{"formula": "tetragonal Nb₂OZr", "sg": "P4/nmm, #129", "case": "spin-orbit: if heavy", "xc": "anisotropic Eliashberg theory in r2SCAN", "anisotropic Eliashberg Tc with the r2SCAN functional (incl. SOC correction, if any) [K]": 19.3}